{"compound": "Mn3NiCu2", "space_group": "P4_2/mmc", "method": "r2SCAN", "largest atomic moment [μB]": 3.63, "magnetisation [T]": 0.00, "size of the spin polarisation at Fermi level [%]": 0.00, "lead of parallel spins over the best other order [meV per magnetic atom]": -270}
{"compound": "Cs4SnTe4", "space_group": "I-42m", "system": "(110) facet", "method": "r²SCAN+rVV10", "ionization energy [eV]": 3.89}
{"compound": "Ni2InAlO5", "space_group": "C2/m", "method": "r²SCAN+U", "remark": "the magnetic order is undecided", "largest atomic moment [μB]": 1.70, "magnetisation [T]": 0.12, "lead of parallel spins over the best other order [meV per magnetic atom]": -48}
{"compound": "Bi2CrS4", "space_group": "P2_1/m", "method": "r²SCAN+rVV10", "formation energy [eV per atom]": -0.60}
{"compound": "Co2Zr2TaN5", "space_group": "Pc", "method": "r2SCAN", "largest atomic moment [μB]": 2.00, "magnetisation [T]": 0.00, "lead of parallel spins over the best other order [meV per magnetic atom]": -122}
{"compound": "Li2NiO2", "space_group": "Immm", "method": "r²SCAN+U", "shear modulus [GPa]": 57, "Young's modulus [GPa]": 146}
{"compound": "B20 cobalt monosilicide", "system": "(110) facet, spin-paired calculation", "method": "PBEsol", "work function [eV]": 5.04, "expt.": "CoSi (P213): work function 4.87 eV (polycrystal)"}
{"compound": "Fe3Ir4Ga", "space_group": "P4/mmm", "method": "r2SCAN", "shear modulus [GPa]": 91, "Young's modulus [GPa]": 243}
{"compound": "TbFeO3", "space_group": "Pnma", "method": "HSE06", "remark": "4f levels left out", "calculated band gap [eV]": 3.62}
{"compound": "LiCuTe", "space_group": "P6_3mc", "method": "r²SCAN+rVV10", "volume [Å³ per atom]": 18.6}
{"compound": "InGa3S6", "space_group": "Pc", "method": "r²SCAN+rVV10", "volume [Å³ per atom]": 22.5}
{"compound": "Sc2InN3", "space_group": "P63/mcm", "method": "r2SCAN", "calculated band gap [eV]": 1.30}